First-principles data

Task: estimate the GW (G0W0 from HSE06) result for RbBa2TaO5 (Immm) (+0.8% biaxial strain in the (010) plane).
Answer: theoretical min. direct gap 5.044 eV

Task: estimate the hybrid DFT (HSE06) result for NaLiBe2As2 (P-3m1).
Answer: theoretical min. direct gap 2.550 eV